Simulation summary

At the LAK + Boltzmann transport with a constant mean free path level, La₃Rh₄Ge₄ (space group Immm) (r2SCAN structure, axes a < b < c) (remark: not checked against measurements) shows a transverse orbital magnetoresistance Δρ/ρ (averaged over three axes, with field times mean free path at 100 T nm) of 2.3 %, a transverse orbital magnetoresistance Δρ/ρ (averaged over three axes, with field times mean free path at 1000 T nm) of 60 %, a longitudinal orbital magnetoresistance Δρ/ρ (averaged over three axes, with field times mean free path at 100 T nm) of 0.46 % and a longitudinal orbital magnetoresistance Δρ/ρ (averaged over three axes, with field times mean free path at 1000 T nm) of 9.1 %.